Calculated properties

r2SCAN+rVV10 predicts that a palladium interstitial in stibnite antimony sulfide has a Bader charge of the Pd atom in charge state +4 of 0.41 e, a Bader charge of the Pd atom in charge state +2 of 0.25 e, a Bader charge of the Pd atom in charge state 0 of 0.00 e and a Bader charge of the Pd atom in charge state -2 of -0.21 e.

r2SCAN+rVV10 predicts that OH occupying one tellurium site in suspended monolayer GaTe (remark: such values missed their lab check) has a (1+/0) defect level above the top of the valence band of 0.81 eV, a (1+/0) defect level below the bottom of the conduction band of 1.04 eV, a defect level ε(+1/0) with respect to the vacuum level of -4.73 eV, a (0/1-) defect level above the top of the valence band of 1.23 eV, a (0/1-) defect level below the bottom of the conduction band of 0.61 eV and a defect level ε(0/-1) with respect to the vacuum level of -4.30 eV.

r2SCAN meta-GGA predicts that an O atom (bonded to 2 In and 1 Ga; 3.18 Å from the defect) at interstitial H (charge -1; as H on metal; nearest metals In at 1.8 Å, In at 3.1 Å, In at 3.4 Å, In at 3.5 Å and In at 3.5 Å) in a-In–Ga–Zn–O with cation ratio In:Ga:Zn = 4:1:1 (remark: such values missed their lab check; a learned potential made the glass; usually not the lowest form at this charge; the sign means little, as η is near 1) has a C_Q(¹⁷O) of -2.32 MHz and an asymmetry ηQ of the quadrupole coupling tensor of 0.97.

LAK on r2SCAN geometries predicts that an In atom (bonded to 6 O; to 7 O without the defect; 3.74 Å from the defect) at an O vacancy with one H 2.3 Å away (charge -1; as H on metal; the missing O was bonded to 1 In and 2 Zn; the metals nearest to the vacant site are Zn at 1.5 Å, Zn at 1.6 Å, In at 1.8 Å, In at 3.0 Å and In at 3.7 Å) in non-crystalline In-Zn oxide of metal composition In:Zn = 5:1 (remark: such values missed their lab check, which had only other elements; a learned potential made the glass; it may ionize in a larger cell; metals trap two of the electrons, and in HSE06 such forms are almost never as stable as charge +1) has a ¹¹⁵In quadrupolar coupling constant C_Q of 230 MHz.

HSE06 hybrid DFT predicts that a defect pair of boron at the aluminum position and hafnium at the aluminum position in 2H-aluminum nitride (charge 0, spin 1/2, about C1 symmetry, nucleus: Hf with 5 N at 2.06 to 2.82 Å, part of the defect and with the most spin) (remark: hardly checked against measurements for such a metal; the orbital term is left out, and may be large; the isotropic part lacks core polarization) has a ¹⁷⁷Hf Fermi contact hyperfine interaction of 57.4 MHz and an axial part (A∥ − A_iso)/2 of the ¹⁷⁷Hf hyperfine tensor of 11.3 MHz.

r2SCAN-D4/SMD//B3LYP-D4 with 12 explicit outer waters predicts that the reaction [Cd(C2HO4)(H2O)5]⁺ ⇌ [Cd(C2O4)(H2O)4] + H2O + H⁺ in aqueous solution (ligand, in any protonation state: oxalate) (remark: the same calculation in ωB97M-V/SMD missed its lab check; the method's mean absolute error on like measurements is 2.6 log units) has a pKa (25 °C) of -1.0.

HSE06 hybrid DFT predicts that bismuth at the yttrium position in C-type yttria (charge -1, spin 1/2, on the Y site with 6 O at a mean 2.28 Å, about C3 symmetry, nucleus: O with 3 Y at 2.20 to 2.30 Å and 1 Bi at 2.37 Å, 2.37 Å from the atom with the most spin, mean of 3 alike) (remark: this charge is never the stable one) has a site-projected net spin of p character (PAW sphere) of 0.030 electrons.

DD-PBE0 on HSE06 geometries gives a defect pair of carbon at the aluminum position and yttrium at the aluminum position in sapphire (aluminum oxide) (charge 0, spin 1/2, about C1 symmetry, nucleus: Y with 7 O at 1.98 to 2.98 Å, part of the defect, 3.19 Å from the atom with the most spin) a spin density integrated over the atom's Voronoi cell of 0.006 electrons.

DD-r2SCAN gives a defect pair of indium at a substitutional site and a chromium interstitial in diamond cubic silicon in Fd-3m, no. 227 (net spin 4 μB at charge +1 and 5 μB at charge 0) (remark: such values missed their lab check) a vertical emission energy for radiative electron capture at charge state +1 of 0.74 eV, a vertical electron photoionization energy of the defect in charge state 0 of 0.90 eV, a vertical optical emission energy, defect to valence band, charge 0 before capture of 0.24 eV and an E_opt (vertical), hole photoionization to the valence band from charge +1 of 0.41 eV.

HSE06-D3(BJ)//r2SCAN+rVV10 predicts that the reaction SiH2Cl* → SiH2* + Cl* (decomposition of an adsorbed fragment; the group's Cl moves to a surface Ge atom that is three or more bonds from its site, and its Si atom bonds to a surface Ge atom that is two bonds from its site) at the two atoms of one dimer (Ge-SiH2Cl and Sn-Cl) on Ge(001)-(2×1), bare except at the reaction site (2.56 nm² cell) (remark: not checked against measurements; a state with two lone dangling bonds may have a lower, spin-polarized form; other bonds change too; the reference surface relaxed to a lower form) has a ΔrE of 0.72 eV.

HSE06 on r2SCAN+rVV10 geometries gives Al,H-codoped polar orthorhombic Hf0.5Zr0.5O2 (Pca2₁) with Al on 3.12% of cation sites and H on 1.56% of anion sites (stress-free, one quasi-random Zr16Hf15AlO63H cell, uniform polarization reversal with oxygen crossing the cation planes, through Pbcm) a computed VBM–CBM gap (at the transition state) of 5.59 eV.

r2SCAN+rVV10//rev-vdW-DF2 gives SiH3SiH2SiH2 adsorbed on Ni/Si-terminated NiSi(111) precovered with 0.6 iPr-dad per nm² (1.54 nm² cell, iPr-dad: 1,4-diisopropyl-1,4-diazabutadiene) (remark: the same calculation in rev-vdW-DF2 missed its lab check on clean surfaces; the clean surface's cell may differ in width) a change in adsorption energy relative to the clean surface (positive = weaker binding) of -0.09 eV.